Calculated properties

Compound	Symmetry	System	Method	Remark	Result
surface reaction cyclo[CH2CH2CH2CH2CH](ads) → cyclo[CH2CH2CH2CHCH](ads) + H(ads) on Al3Sc(111) with mixed Al/Sc termination	-	-	rev-vdW-DF2	-	C-H distance in the transition state (breaking bond) 1.50 Å; magnitude of the transition state's imaginary frequency (rigid slab) 814 cm-1; net Bader charge on the adsorbate in the transition state -0.69 e; zero-point correction to the forward barrier -0.17 eV
cubic copper	Fm-3m, #225	isolated 4.95 nm thick (111) slab, 24-layer slab	r²SCAN	not checked against measurements	excess energy over the bulk crystal (0 K) 0.044 eV/atom; excess energy per nominal surface area (0 K) 1.54 J/m²